| compound | space group | case | functional | remark | result |
|---|---|---|---|---|---|
| TiNb3O8 | No. 71 | -3% (001) biaxial strain | r²SCAN | - | d_max from Ti to its first coordination shell 1.940 Å; lattice strain perpendicular to the (001) planes 1.204 % |
| Ti2AgIn | No. 99 | +2% strain along [100], no Poisson relaxation | LDA | doubtful | d_max from Ti to its first coordination shell 3.349 Å |